Q: What does DFT-r2SCAN give for Bi2PtO4 in P4/ncc?
A: The calculated Eg^SOC is 0.00 eV.